First-principles data

We ran r2SCAN+rVV10 on the band of the bend of OH bonded to B (mixed with the B-O stretch of OH bonded to B; the lower in wavenumber of 2 such; one mode per cell) at the reacting site before the step B-O-H* + HfCl4 → B-O-HfCl3* + HCl (earlier: BCl3 binds at O-H and loses Cl as HCl, then H2O replaces the grafted group's Cl with OH, releasing HCl (twice)) on alpha-cristobalite SiO2 (101) surface carrying 4.9 × 10¹⁴ single silanols/cm² (1.6 nm² surface cell) (remark: such values missed their lab check in r2SCAN+rVV10) and found that its harmonic frequency is 1049 cm-1.